Compound	System	Theory	Remark	z of the mobile cation relative to the layer's middle [angstrom]
single-layer CuScP2Se6 with the CuInP2S6 structure	polar-start relaxation, P pointing up	DFT (PBEsol)	the same calculation in r2SCAN+rVV10 missed its lab check; another form is lower than the polar one	1.139